Simulation summary

- bare Rh(111), surface Rh atom (bonded to 9 Rh, and to C of the adsorbate; 0.1 Å above the adsorbate-free surface's top heavy atom; one of 3 alike) beside the adsorbed product of the step NMe2* → NMe* + CH3* (earlier: NMe2 is adsorbed alone), coverage 1.01 per nm²: RPBE ΔSCF on r2SCAN+rVV10 geometries (remark: its lab check passed, but had no case like this; the product may have lower forms) Rh 3d5/2 core-level binding energy (CLBE, Fermi-level reference, aligned to one measured peak) 306.95 eV, EB(Rh 3d5/2) − EB(substrate Rh 3d5/2) -0.27 eV